First-principles data

[optB88-vdW] tetragonal LaNaO6Ti2 (I-42m): calculated band gap = 2.11 eV
[DFT (r2SCAN)] LiBiSe2 (P4mm): calculated minimum direct band gap = 0.392 eV